{"compound": "6-atom Co cluster on the Ti(0001) surface", "system": "most stable isomer not lying flat on the surface", "method": "PBEsol", "remark": "the program warned about an electronic state; the slab's magnetism may be an artefact; the heaped form may be barely stable, or a saddle; its magnetic state differs between methods", "minimum Co–Co distance within the cluster [Å]": 2.42, "distance to the nearest surface Ti atom [Å]": 2.18, "net spin magnetisation of the cluster by Hirshfeld partitioning [μ_B]": 2.0, "adhesion energy of the cluster to the support, without cluster relaxation energy (positive = attractive) [eV]": 18.81}